optB88-vdW//rev-vdW-DF2 run on the reaction MoCl4* → MoCl3* + Cl* on Mo(110) precovered with 7.1 NH per nm², 1.12 nm² cell (remark: the same calculation in rev-vdW-DF2 missed its lab check on clean surfaces' barriers; the layer rearranges into a higher form than its reference, and a lower one may exist; it may split as it lands; the layer has a lower arrangement that the search missed; the barrier may be far too high, as the path may not begin at the reactant's lowest pose; the search may have missed a lower arrangement of the layer) finished: activation barrier from the adsorbed reactant = 0.47 eV
PBEsol ΔSCF on r²SCAN+rVV10 geometries run on gaseous N,N'-diisopropyl-N'',N''-dimethylguanidine (Hguan), C atom (bonded to 3 N), free gas-phase molecule finished: core-level C 1s binding energy (from the vacuum level, calibrated to one measured line) = 292.22 eV, core-level C 1s binding-energy shift (relative to C bonded to 4 H in gaseous CH4) = 1.38 eV
B3LYP-D4/C-PCM run on first transition state in the aqueous cleavage of the Si-Si bond of Si(SiH3)(SnH3)(OH)-SiH3 (a cluster model of SiGeSn) by HF2⁻, 3 further explicit waters, etchant at 1 mol/L, associative path; at this point: Si-F forms finished: Si-Si distance (bond to the leaving group) = 2.345 Å, magnitude of the imaginary frequency = 115 cm-1, Si-F distance (forming bond) = 2.302 Å, angle between the forming bond and the bond to the leaving group = 79 degrees
B2GP-PLYP-D3(BJ)//ωB97X-D3(BJ) run on gas-phase dissociative electron attachment e⁻ + TiPhCl3 → TiCl3⁻ + Ph (remark: not checked against measurements) finished: thermochemical threshold energy at 0 K = 0.93 eV
PBEsol at r²SCAN's lattice run on corundum (Al2O3), lanthanum–oxygen complex (La_Al–O_i), charge +1, C1 symmetry, local vibrational mode: the only one, mainly a stretch of O-O (remark: its lab check passed, but had no case like this) finished: harmonic wavenumber = 1094 cm-1
transition-state theory on optB88-vdW//r²SCAN+rVV10 run on bare tungsten(110), reaction [C2H3O2]* + Hf(OtBu)4 → OtBu* + [C2H3O2]Hf(OtBu)3* (Hf(OtBu)4 = tetrakis(tert-butoxo)hafnium) at a full inhibitor layer of acetic acid (bound by AcOH → C2H3O2* + ½ H2; 7.4 per nm²), lateral cell area 1.48 nm², under 10 Pa of gas (remark: not checked against measurements; a surface atom is drawn up, over an unknown barrier; from a constrained structure, not a true saddle; the final products' energy is unknown; with estimated vibrations) finished: log10 of the net rate per site in s⁻¹, ignoring competing reactions (150 °C) = -91.2, log10 of the net rate per site in s⁻¹, ignoring competing reactions (250 °C) = -75.2, log10 of the net rate per site in s⁻¹, ignoring competing reactions (350 °C) = -64.3
r2SCAN run on amorphous In-Ga-Zn-O (In:Ga:Zn = 4:1:1), In atom (bonded to 5 O; 3.90 Å from the defect) at an O vacancy (charge 0; the missing O was bonded to 3 In and 1 Zn; nearest metals Zn at 1.9 Å, In at 2.0 Å, In at 2.1 Å, In at 2.3 Å and In at 3.7 Å) (remark: such values missed their lab check, which had only other elements; a learned potential made the glass; it may ionize in a larger cell) finished: quadrupole coupling C_Q of ¹¹⁵In = -212 MHz, field-gradient asymmetry η = 0.46
transition-state theory on CCSD(T)//PBE0-D3(BJ) run on the gas-phase reaction Rh(MeCp)(C2H4)2 + NH3 → Rh(NH2)(C2H4)2 + MeCpH (remark: not checked against measurements; the saddle lies below the separated products; the barrier from the reactants' complex may be much higher) finished: log10 of the rate per molecule in s⁻¹ under 100 Pa of the co-reactant (200 °C) = -16.9, log10 of the rate per molecule in s⁻¹ under 100 Pa of the co-reactant (300 °C) = -13.6, log10 of the rate per molecule in s⁻¹ under 100 Pa of the co-reactant (400 °C) = -11.3